DFT results

- Mg2Zn2Sn3HgTe8 (space group C2): PBEsol mean Hg–neighbor distance (4 nearest neighbors) 2.854 Å, mean Sn–neighbor distance (4 nearest neighbors) 3.055 Å
- AlGaFe (space group I4mm), (100) slab, film thickness 12.1 Å: MGGAC total magnetic moment per atom 0.60 Bohr magnetons per atom
- NbY4N5 (space group I4), (100) slab, film thickness 11.2 Å: HSE12s+SOC density of states N(E) averaged over approximately E_F ± 0.2 eV 0.227 states/eV per atom
- PtNbGe (space group Pnma): PBEsol mean atomic volume 15.7 A^3/atom
- PdPt2 (space group I4/mmm), (110) slab, film thickness 3.9 Å: LDA (remark: doubtful) density of states N(E) averaged over approximately E_F ± 0.2 eV 1.889 states/eV per atom
- Zr8C3N2 (space group C2/m), (110) slab, film thickness 5.6 Å: PBEsol WF 3.37 eV
- Fe6B2Si (space group Immm), Os substituting for Fe (10-fold site), 1 in 24: HSE06 density of states N(E) averaged over approximately E_F ± 0.4 eV 0.322 states/eV per atom, spin polarization near E_F -24.81 %, M_tot per cell 62.1 μ_B, highest spin magnetic moment among all atomic sites 2.992 μ_B
- Ti4SiC2Sb (space group P-6m2): PBEsol density of states N(E) averaged over approximately E_F ± 0.2 eV 0.490 states/eV per atom, Hill-averaged shear modulus G_H 103.0 GPa, Hill-averaged Young's modulus 255.0 GPa, elastic modulus C11 276.4 GPa, elastic modulus C12 94.00 GPa, elastic modulus C13 105.7 GPa